r2SCAN ΔSCF on r2SCAN+rVV10 geometries gives a surface Zn atom (bonded to 3 O and 2 F; 1.4 Å below the adsorbate-free surface's top heavy atom) beside intact adsorbed EtSH on fluorinated w-ZnO(10-10), 11.9 F nm⁻² (adsorbed at an areal density of 0.75/nm²) (remark: its lab check passed, but had no case like this; the surface is metastable, as it has a lower form; a bond of the surface opens) a XPS chemical shift of Zn 2p3/2 from the substrate component of 0.13 eV, an initial-state contribution to the Zn 2p3/2 core-level shift relative to the substrate peak of -0.55 eV and a final-state relaxation term in BE(Zn 2p3/2) − BE(substrate Zn 2p3/2) of 0.68 eV.